With HSE12s+SOC, we obtain for Ti3S (R-3c) an electronic DOS in a window of about ±0.2 eV centered on the Fermi energy of 0.556 states/eV per atom. Calculations on BaMgAg2 (R-3m) with hybrid DFT (HSE06) yield an atomic volume of 29 Å^3/atom. With HSE12s+SOC, we obtain for Pb4CdSTe4 (R3m) (+3.6% shear, axes [11-20] and [1-100]) a calculated minimum vertical band gap of 0.566 eV, a strain energy per atom of -1.081 meV per atom and a tangential stress of 0.191 GPa. Calculations on MgPb3Sn2S6 (P3m1) (constrained to the MgPb3Sn2Se6 lattice) with DFT (PBEsol) (remark: without LO-TO splitting) yield a highest-frequency Γ mode without LO–TO splitting of 249 cm-1. Calculations on 2H-MoTe2 (P63/mmc) (+2.4% shear, axes [11-20] and [0001]) with SCAN yield a calculated band gap of 0.9 eV. In the lab, unstrained MoTe2 (2H, P63/mmc) shows a band gap of 1.0 eV. With hybrid DFT (HSE06), we obtain for AgHg2BSe2S2 (Pmn21) an average Se nearest-neighbor distance of 2.084 Å. With DFT (r2SCAN), we obtain for K2HSI (P21/m) an electron effective mass of 0.37 m₀. With hybrid DFT (HSE06), we obtain for Cu2Ga2Se3S (C2) (at 3 GPa) (remark: without LO-TO splitting) a highest-frequency Γ mode without LO–TO splitting of 355 cm-1.